Calculated properties

According to r2SCAN meta-GGA, YTcRu (Cmcm) has an energy relative to the most stable decomposition products of -26 meV atom⁻¹, a cohesion energy of 5.85 eV/atom and a D(EF) of 0.65 per eV per atom. According to r2SCAN with the coupling to phonons, the Be-Al compound Be2Al (P63/mmc, no. 194) has a r2SCAN Sommerfeld coefficient of 3.30 mJ/(mol K²). At the r2SCAN meta-GGA level, the Ru-Os-Ga-Al compound RuOsGa2Al2 (P4/mmm, no. 123) shows a mean atomic volume of 14 A^3/atom. At the r2SCAN meta-GGA level, the (310) surface plane of strontium titanium tantalum oxide Sr4TiTa3O12 (Im-3m, no. 229) shows a γ_surf of 1.3 J/m^2. At the r2SCAN+rVV10 level, Sr2GaGeO6 (Fm-3m, no. 225) (remark: the magnetic order is undecided) shows a max. atomic moment of 0.16 μ_B, a Js of 0.10 T, an absolute spin polarisation at the Fermi level of 70 % and a ferromagnetic stabilization energy relative to the lowest competing magnetic order of 2 meV per magnetic atom. According to r2SCAN meta-GGA, the yttrium aluminum nitride Y3AlN2 (P63/mmc, no. 194) has a shear modulus G of 74 GPa and a Young's modulus of 181 GPa. At the r2SCAN+rVV10 level, the (10-11) surface plane of barium nickel hafnium oxide Ba6NiHf5O18 (R-3m, no. 166) (NM calculation) shows a γ_surf of 1.4 J/m^2. At the r2SCAN meta-GGA level, the (211) surface plane of calcium indium oxide Ca3InO (Pm-3m, no. 221) shows an E_vac − EF of 2.8 eV. According to r2SCAN meta-GGA, the (100) surface of Pt2P2HS2Cl (Pc) has a γ_surf of 0.0 J/m^2. According to r2SCAN meta-GGA, the Zr-Nb compound ZrNb3 (Fm-3m, no. 225) has a mean atomic volume of 19 A^3/atom. According to r2SCAN meta-GGA, the lanthanum lutetium tungsten boride LaLuWB6 (Pbam, no. 55) has a shear modulus G of 174 GPa and a Young's modulus of 406 GPa. According to r2SCAN meta-GGA, the calcium bismuth telluride CaBiTe4 (P-3m1, no. 164) has a mean atomic volume of 35 A^3/atom. According to r2SCAN+U+rVV10, Ca9MnO8(AsO4)2 (R-3m, no. 166) has a heat of formation of -2.8 eV/atom. According to r2SCAN+rVV10, the (111) surface plane of trifluoroamine oxide (Pa-3, no. 205) has a γ_surf of 0.1 J/m^2. At the r2SCAN+rVV10 level, K2CuCdSiAs3 (Pm, no. 6) shows a net magnetic moment μ of 0.0 μB/atom. At the r2SCAN+rVV10 level, barium carbodiimide (Pnma, no. 62) shows a calculated Eg^dir of 3.69 eV.